Calculated properties

formula & symmetry & functional & magnetic moment [μ_B/atom] \\
\hline
K3Y2US6 & C2/m, #12 & r2SCAN+rVV10 & 0.2 \\